CuAlP2S6 in R3 by r2SCAN+rVV10 -> electric field gradient (EFG) V_zz at copper nuclei 5.93 ×10²¹ V/m², electric field gradient asymmetry η at the copper nucleus 0.00, Cu quadrupolar coupling constant C_Q (absolute value) 31.5 MHz, highest pure quadrupole resonance frequency of copper 15.8 MHz, electric field gradient (EFG) V_zz at aluminum nuclei -0.188 ×10²¹ V/m², electric field gradient asymmetry η at the aluminum nucleus 0.00